Computed values

Formula; Symmetry; System; Functional; Remark; top zone-centre optical mode [cm^-1]
HfZrSe4; I-4m2; at 3 GPa; GGA-PBEsol; without LO-TO splitting; 223